With rev-vdW-DF2, we obtain for the reaction Ti(NH2)CpCl2* → TiCpCl2* + NH2* on N/Ti-terminated TiN(100) a Ti-N distance in the transition state (breaking bond) of 2.94 Å, a magnitude of the transition state's imaginary frequency (rigid slab) of 208 cm-1, a net Bader charge on the adsorbate in the transition state of -0.81 e and a zero-point correction to the forward barrier of -0.04 eV. Calculations on cleavage of the SiCl2(SH)–Cl bond in gas-phase SiCl3(SH) with ωB97M-V//ωB97X-D3(BJ) (remark: not checked against measurements) yield a bond dissociation energy at 0 K of 4.70 eV. Calculations on the reaction aniline → NHPh* + H* (by N-H scission, opening one of the surface's Si-O bonds) on α-cristobalite SiO2(101) surface with a single-silanol density of 4.9 nm⁻² (cell footprint 1.63 nm²) with HSE06-D3(BJ)//r2SCAN+rVV10 (remark: r2SCAN+rVV10 missed its lab check on barriers) yield an activation barrier (from the adsorbed state) of 2.16 eV and a transition-state energy (relative to the separated reactants) of 1.24 eV. Calculations on tetragonal (P42/nmc) ZrO2 with Y on 6.25% of the cation sites, Sc on 6.25% of the cation sites and compensating vacancies on 3.12% of the O sites (stress-free, one quasi-random Zr28Y2Sc2O62 cell) with r2SCAN+rVV10 (remark: this method missed its lab check; a more distorted form of the stress-free polar phase is lower) yield an energy relative to the polar Pca21 phase of -23.3 meV per formula unit. With hybrid DFT (HSE06), we obtain for Ti on Hf's site in monoclinic HfO2 (P21/c) (charge -2, spin 1, about C1 symmetry, nucleus: O with 3 Hf at 2.10 to 2.18 Å and 1 Ti at 2.25 Å, 2.25 Å from the atom with the most spin) an isotropic ¹⁷O hyperfine coupling a of 1.96 MHz, an axial ¹⁷O hyperfine coupling b (A∥ = a + 2b) of -0.89 MHz, a net spin on the atom (in its Voronoi cell) of 0.039 electrons, a net s spin on the atom (in its PAW sphere) of -0.001 electrons and a net p spin on the atom (in its PAW sphere) of 0.004 electrons. With HSE06 on r2SCAN geometries, we obtain for a Zn atom (bonded to 4 O; 2.90 Å from the defect) at interstitial H (charge -1; as H on metal; nearest metals In at 1.7 Å, Ga at 1.9 Å, Zn at 2.9 Å, Ga at 3.0 Å and Ga at 3.2 Å) in In-Ga-Zn oxide (amorphous, 3:1:2 metal atomic ratio) (remark: such values missed their lab check; a learned potential made the glass; usually not the lowest form at this charge) a quadrupole coupling C_Q of ⁶⁷Zn of 22.1 MHz. With DD-r2SCAN, we obtain for substitutional N on the O site in ordered Hf0.5Zr0.5O2 (Pc) (chemically ordered alloy, most stable configuration at every charge state) (remark: not checked against measurements) a relaxation volume (charge +2, Fermi level at the valence band top) of 6.2 Å³ and a relaxation volume (charge +2, Fermi level at the conduction band bottom) of 10.5 Å³. With r2SCAN+rVV10, we obtain for Ir_3 on single-layer MoTe2 (lowest-energy 3D or upright configuration) a shortest Ir-Ir distance within the cluster of 2.40 Å, a shortest distance to a surface Te atom of 2.48 Å, a net Bader charge on the cluster of -0.88 e, a net Hirshfeld spin moment on the cluster of 2.3 μB and an adhesion energy against the free cluster frozen in this shape (positive if bound) of 5.57 eV. Calculations on a near-interface O vacancy with 2 N substituting for 2 adjacent O in model 2 of a-SiO2 on a-InGaZnO4 (in the amorphous InGaZnO4, 0.5 Å away from interface 2) with hybrid DFT (HSE06) (remark: one site in one model; the glass itself may hold the carrier; the defect moves or rebonds away from this site; includes a wider rearrangement of the stack; an unsure charge correction; this method missed its lab check) yield a transition level above valence band of amorphous InGaZnO4 (+4/+2) of 1.81 eV and a transition level above valence band of amorphous InGaZnO4 (+2/0) of 1.92 eV. Calculations on fluorite AuAl2(110) roughened by a half-monolayer strip of its own atoms between two straight steps (step-step distance approx. 12.0 Å, in-plane cell area 102 Å²) with PBEsol + SOC + Boltzmann transport (remark: the same calculation in r2SCAN missed its lab check on pure metals; the bare face reconstructs in this cell) yield a diffuseness 1 - p of electron scattering (share of drift momentum lost, 0 if specular) of 0.469, an added resistivity times thickness per surface of a thick film (averaged over current directions) of 9.35 μΩ cm nm, an added resistivity times thickness per surface of a thick film (current along [1-10], parallel to the steps) of 6.86 μΩ cm nm and an added resistivity times thickness per surface of a thick film (current along [001], across the steps) of 11.79 μΩ cm nm. With RPBE//rev-vdW-DF2, we obtain for the reaction AlCpCl2* → AlCl2* + (Cp)* on Al/Co-terminated CoAl(110) (remark: this method puts whole depositions too far uphill) a reaction energy (each species adsorbed separately) of 0.17 eV. Calculations on a surface Ru atom (bonded to 2 H and 9 Ru; level with the adsorbate-free surface's top heavy atom) beside reacted Sn(NMe2)4 (split into C6H18N3Sn (on Ru) and C2H7N (with H from the slab, with no bond to the surface)) on Ru(0001)-(1×1)-H with H in all fcc hollows (surface concentration Γ = 0.99 nm⁻²) with PBEsol ΔSCF on r2SCAN+rVV10 geometries (remark: its lab check passed, but had no case like this; other products may be lower) yield a core-level Ru 3d5/2 binding energy (from the Fermi level, calibrated to one measured line) of 279.71 eV and a core-level Ru 3d5/2 binding-energy shift (relative to the substrate's own line) of -0.29 eV. With DFT (r2SCAN), we obtain for a free-standing 1.75 nm thick (0001) film of MoP (P-6m2) (11 atomic layers, both faces Mo-terminated, with 5.5 F atoms/nm² adsorbed in an ordered layer on the top face) (remark: this method missed its lab check on elements' work functions) a work function (mean of the top and bottom faces) of 4.43 eV. Calculations on a top Y atom (originally bonded to 3 O and 3 F) carrying 3 acac (the surface has 3 F fewer) on F-terminated bixbyite Y2O3(111) (3.1 F nm⁻²) (simulation cell with a 1.94 nm² cross-section parallel to the surface) with r2SCAN+rVV10 (remark: a state may be metastable) yield a Bader charge of the Y atom of 2.19 e, a total Bader charge of the ligands of -2.51 e, an outward displacement of the Y atom of 0.13 Å, a length of the Y atom's shortest bond to the surface of 2.14 Å and a number of the Y atom's remaining bonds to the surface of 3. Calculations on a Zn atom (bonded to 3 O; 3.97 Å from the defect) at an O vacancy holding one H (charge +1; as H on metal; the missing O was bonded to 1 In and 2 Zn; nearest metals Zn at 1.8 Å, In at 2.2 Å, Zn at 2.3 Å, In at 2.8 Å and Ga at 3.1 Å) in amorphous InGaZnO4 (cooled at 270 K/ps) with HSE06 on r2SCAN geometries (remark: such values missed their lab check; a learned potential made the glass; includes a lasting rearrangement of the glass) yield a quadrupole coupling C_Q of ⁶⁷Zn of 38.7 MHz. Calculations on wurtzite Al0.75Sc0.25N co-doped with Mg (8.33% of cation sites) and Zr (8.33% of cation sites) (0 GPa, Al28Sc12Zr4Mg4N48 quasirandom supercell, single configuration) with DFT (LDA) (remark: the same calculation in r2SCAN+rVV10 missed its lab check) yield an optical permittivity perpendicular to c of 5.55 and an optical permittivity along c of 5.91.